DFT results

Within DFT (r2SCAN), Mn6SSe2Te3 in Pm (remark: not the ground state) is found to have a density ρ of 4.412 g/cm3, an average distance from each atom to its closest neighbor of 2.572 angstrom, an a of 7.464 angstrom, a lattice constant b of 4.316 angstrom, a unit cell dimension c of 10.54 angstrom and an angle between the a and c axes of the conventional cell of 90.50 °.
Nb2Te6Zr in P-31m was studied in rVV10, where its density ρ equals 6.671 g/cm3, its average distance from each atom to its closest neighbor equals 2.862 angstrom, its a equals 6.613 angstrom, its unit cell dimension c equals 6.853 angstrom and its mean Nb-site bond distance (CN = 6) equals 2.857 angstrom.
Within DFT (r2SCAN), AgCaLaPd in F-43m is found to have a density ρ of 6.609 g/cm3, an average distance from each atom to its closest neighbor of 3.178 angstrom, an a of 7.339 angstrom and a mean Ag-site bond distance (CN = 8) of 3.178 angstrom.
Cu2SbNS8 in C2 was studied in r2SCAN+D3(BJ), where its density ρ equals 3.100 g/cm3, its average distance from each atom to its closest neighbor equals 2.047 angstrom, its a equals 12.30 angstrom, its lattice constant b equals 8.702 angstrom, its unit cell dimension c equals 5.405 angstrom and its angle between the a and c axes of the conventional cell equals 106.0 °.
Within DFT (r2SCAN), LiNO2 in Imm2 is found to have a density ρ of 2.213 g/cm3, an average distance from each atom to its closest neighbor of 1.495 angstrom, an a of 3.130 angstrom, a lattice constant b of 5.052 angstrom, a unit cell dimension c of 5.025 angstrom and a mean Li-site bond distance (CN = 7) of 2.240 angstrom.
AgAuNi2Si4Sr2 in C222 was studied in DFT (r2SCAN), where its density ρ equals 6.492 g/cm3, its average distance from each atom to its closest neighbor equals 2.624 angstrom, its a equals 6.037 angstrom, its lattice constant b equals 9.991 angstrom, its unit cell dimension c equals 6.020 angstrom and its mean Ni-site bond distance (CN = 4) equals 2.477 angstrom.
Within DFT (r2SCAN), Al2AsGa2N3 in P3m1 is found to have a density ρ of 4.540 g/cm3, an average distance from each atom to its closest neighbor of 1.974 angstrom, an a of 3.074 angstrom, a unit cell dimension c of 13.87 angstrom and a mean N-site bond distance (CN = 4) of 1.898 angstrom.
BaYNO in P4/mmm was studied in hybrid DFT (HSE06), where its density ρ equals 5.933 g/cm3, its average distance from each atom to its closest neighbor equals 2.556 angstrom, its a equals 3.615 angstrom, its unit cell dimension c equals 5.488 angstrom and its mean Ba-site bond distance (CN = 6) equals 2.619 angstrom.
Ga3In5Sb8 in I-4m2 was studied in DFT (r2SCAN), where its density ρ equals 5.555 g/cm3, its average distance from each atom to its closest neighbor equals 2.728 angstrom, its a equals 9.043 angstrom, its unit cell dimension c equals 12.85 angstrom, its In–neighbour distance averaged over the 4 closest atoms equals 2.821 angstrom and its Ga–neighbour distance averaged over the 4 closest atoms equals 2.697 angstrom.
Cl4I2KNa in P-1 was studied in DFT (r2SCAN), where its density ρ equals 2.798 g/cm3, its average distance from each atom to its closest neighbor equals 2.672 angstrom, its a equals 4.438 angstrom, its lattice constant b equals 7.753 angstrom, its unit cell dimension c equals 8.515 angstrom and its K–neighbour distance averaged over the 6 closest atoms equals 3.169 angstrom.
FIn in I4/mmm was studied in r2SCAN+rVV10, where its density ρ equals 4.895 g/cm3, its average distance from each atom to its closest neighbor equals 2.272 angstrom, its a equals 3.497 angstrom, its unit cell dimension c equals 14.85 angstrom and its mean radius of the first coordination shell around the indium site equals 2.272 angstrom.
Ba3O9Sn2Zr in P-3m1 was studied in DFT (r2SCAN), where its density ρ equals 6.828 g/cm3, its average distance from each atom to its closest neighbor equals 2.240 angstrom, its a equals 5.875 angstrom, its unit cell dimension c equals 7.197 angstrom and its mean Zr-site bond distance (CN = 6) equals 2.093 angstrom.
SnTe2 in Pnnm was studied in DFT (r2SCAN), where its density ρ equals 5.719 g/cm3, its average distance from each atom to its closest neighbor equals 2.916 angstrom, its a equals 6.009 angstrom, its lattice constant b equals 7.982 angstrom, its unit cell dimension c equals 4.527 angstrom and its mean Sn-site bond distance (CN = 6) equals 3.180 angstrom.
Within DFT (r2SCAN), MoNiW2 in P4/mmm is found to have a density ρ of 14.99 g/cm3, an average distance from each atom to its closest neighbor of 2.725 angstrom, an a of 3.897 angstrom, a unit cell dimension c of 3.810 angstrom and a mean Mo-site bond distance (CN = 12) of 2.735 angstrom.
Within DFT (r2SCAN), Sr2ZnNAs in P21/m is found to have a density ρ of 4.838 g/cm3, an average distance from each atom to its closest neighbor of 2.280 angstrom, an a of 6.884 angstrom, a lattice constant b of 4.025 angstrom, a unit cell dimension c of 8.588 angstrom and an angle between the a and c axes of the conventional cell of 108.1 °.
Within hybrid DFT (HSE06), GaH5Sr in F-43m is found to have a density ρ of 3.551 g/cm3, an average distance from each atom to its closest neighbor of 1.931 angstrom, an a of 6.722 angstrom and a mean Sr-site bond distance (CN = 16) of 2.803 angstrom.
TiZrAg in I4mm was studied in DFT (r2SCAN), where its density ρ equals 7.139 g/cm3, its average distance from each atom to its closest neighbor equals 2.869 angstrom, its a equals 3.125 angstrom, its unit cell dimension c equals 11.77 angstrom and its mean Ti-site bond distance (CN = 12) equals 2.969 angstrom.
Within DFT (r2SCAN), Ba2CaO4Sr in P2/m is found to have a density ρ of 5.301 g/cm3, an average distance from each atom to its closest neighbor of 2.579 angstrom, an a of 6.422 angstrom, a lattice constant b of 3.711 angstrom, a unit cell dimension c of 6.491 angstrom and an angle between the a and c axes of the conventional cell of 109.2 °.
Within DFT (r2SCAN), Ca2N2Ru in I4/mmm is found to have a density ρ of 4.338 g/cm3, an average distance from each atom to its closest neighbor of 2.092 angstrom, an a of 3.617 angstrom, a unit cell dimension c of 12.24 angstrom and a mean Ca-site bond distance (CN = 5) of 2.543 angstrom.
Within DFT (r2SCAN), As4In6PSb in P3m1 is found to have a density ρ of 5.424 g/cm3, an average distance from each atom to its closest neighbor of 2.644 angstrom, an a of 4.337 angstrom, a unit cell dimension c of 21.45 angstrom and a mean In-site bond distance (CN = 4) of 2.666 angstrom.
Within DFT (r2SCAN), AsLiZn in P63mc is found to have a density ρ of 4.919 g/cm3, an average distance from each atom to its closest neighbor of 2.560 angstrom, an a of 4.136 angstrom, a unit cell dimension c of 6.710 angstrom and a mean Zn-site bond distance (CN = 7) of 2.634 angstrom. Experiment gives AsLiZn (zincblende, F-43m) a density of 4.58 g/cm³.
Within rVV10, Te2V in P63mc is found to have a density ρ of 6.309 g/cm3, an average distance from each atom to its closest neighbor of 2.741 angstrom, an a of 3.728 angstrom, a unit cell dimension c of 13.39 angstrom and a mean V-site bond distance (CN = 6) of 2.742 angstrom.
Within r2SCAN+rVV10, S2Se2SnZr in Pm is found to have a density ρ of 4.818 g/cm3, an average distance from each atom to its closest neighbor of 2.586 angstrom, an a of 6.085 angstrom, a lattice constant b of 3.726 angstrom, a unit cell dimension c of 6.569 angstrom and an angle between the a and c axes of the conventional cell of 91.19 °.
BiIn3Pt in Cm was studied in DFT (r2SCAN), where its density ρ equals 9.328 g/cm3, its average distance from each atom to its closest neighbor equals 2.793 angstrom, its Bi–neighbour distance averaged over the 7 closest atoms equals 3.174 angstrom and its Pt–neighbour distance averaged over the 7 closest atoms equals 2.781 angstrom.
MgPt2Sb2Y in P-4m2 was studied in DFT (r2SCAN), where its density ρ equals 9.205 g/cm3, its average distance from each atom to its closest neighbor equals 2.784 angstrom, its Mg–neighbour distance averaged over the 4 closest atoms equals 2.756 angstrom and its Y–neighbour distance averaged over the 4 closest atoms equals 2.839 angstrom.
CsPbBiF6 in P312 was studied in DFT (r2SCAN), where its density ρ equals 5.005 g/cm3, its average distance from each atom to its closest neighbor equals 2.385 angstrom, its a equals 6.530 angstrom, its unit cell dimension c equals 5.958 angstrom and its mean F-site bond distance (CN = 2) equals 2.373 angstrom.
Within DFT (r2SCAN), AlPd2Pt in P4/mmm is found to have a density ρ of 12.39 g/cm3, an average distance from each atom to its closest neighbor of 2.729 angstrom, an a of 3.859 angstrom, a unit cell dimension c of 3.913 angstrom and a mean Al-site bond distance (CN = 12) of 2.742 angstrom.
Within DFT (r2SCAN), CN3NbTi3 in P3m1 is found to have a density ρ of 5.866 g/cm3, an average distance from each atom to its closest neighbor of 2.167 angstrom, an a of 2.939 angstrom, a unit cell dimension c of 11.00 angstrom and a mean Ti-site bond distance (CN = 6) of 2.171 angstrom.
InNiPdSn in F-43m was studied in DFT (PBEsol), where its density ρ equals 10.04 g/cm3, its average distance from each atom to its closest neighbor equals 2.776 angstrom, its a equals 6.412 angstrom and its mean In-site bond distance (CN = 12) equals 2.920 angstrom.
B2Pt3Y in P6/mmm was studied in DFT (r2SCAN), where its density ρ equals 13.68 g/cm3, its average distance from each atom to its closest neighbor equals 2.424 angstrom, its a equals 5.402 angstrom, its unit cell dimension c equals 3.341 angstrom and its mean Pt-site bond distance (CN = 4) equals 2.285 angstrom.
AlPtRuTi in I-4m2 was studied in DFT (r2SCAN), where its density ρ equals 10.73 g/cm3, its average distance from each atom to its closest neighbor equals 2.664 angstrom and its Ru–neighbour distance averaged over the 12 closest atoms equals 2.750 angstrom.
Within DFT (r2SCAN), B4HfSc in P6/mmm is found to have a density ρ of 7.408 g/cm3, an average distance from each atom to its closest neighbor of 2.048 angstrom, an a of 3.137 angstrom, a unit cell dimension c of 7.016 angstrom and a mean Sc-site bond distance (CN = 12) of 2.531 angstrom.